a single B adatom on Rh(110) by DFT (PBEsol) => distance to the nearest Rh atom (at the easiest hop's saddle) 1.99 Å, height above the clean surface's outermost atom (at the easiest hop's saddle) 0.61 Å, Bader charge (at the easiest hop's saddle) 0.13 e, magnitude of its Hirshfeld spin moment (at the easiest hop's saddle) 0.00 μB